Calculated properties

tetragonal Nd2Zr2O5S2 (I4/mmm) | r2SCAN | closest Zr–O contact distance 1.96 angstrom | closest Nd–O contact distance 2.56 angstrom | closest Nd–S contact distance 2.94 angstrom
orthorhombic C3H6MnN4O4 (Pca2_1) | r²SCAN+rVV10 | mean Bader charge on manganese atoms 1.59 e | mean Bader charge on carbon atoms 0.93 e | mean Bader charge on oxygen atoms -1.29 e | mean Bader charge on nitrogen atoms -0.48 e | mean Bader charge on hydrogen atoms 0.45 e